Simulation summary

PBE0@PBE gives InBiSe2Te [#160] a calculated Eg^dir of 1.808 eV.